## Pb<sub>5</sub>S<sub>4</sub>Se (space group C2/m)
HSE06 results
theoretical minimum direct band gap: 0.846 eV

## SnTi<sub>3</sub>CGe<sub>3</sub> (space group P3m1)
r2SCAN results
ρ: 5.500 g/cc
average nearest-neighbor distance: 2.354 Å
length of lattice vector a: 3.191 Å
c lattice constant: 16.85 Å
Ti-site bond distance averaged over the first neighbor shell: 2.607 Å

## MnS<sub>2</sub> (manganese disulfide) (space group R-3m)
r2SCAN results
total magnetic moment per atom: 1.00 Bohr magnetons per atom

## TiCuB (space group P-3m1), in the TiAuB lattice
PBEsol results
theoretical E<sub>g</sub>: 0.00 eV

## CaMg3Rh4N4 (space group I-42m)
r2SCAN results
formation energy: -0.36 eV/atom

## Zn<sub>2</sub>SnS<sub>4</sub> (space group I-4)
PBEsol results
static relative permittivity: 10.0

## Ga<sub>4</sub>AlAsBi<sub>4</sub> (space group R3m)
r2SCAN results
DOS near E<sub>F</sub> (about ±0.2 eV): 0.061 states/eV per atom

## cassiterite (tin dioxide), -3.6% (100) biaxial strain, out-of-plane dimension fixed
rigid-ion Morse (force field) results
lowest optical-branch frequency at the BZ center (negative for an imaginary mode): 135.6 cm-1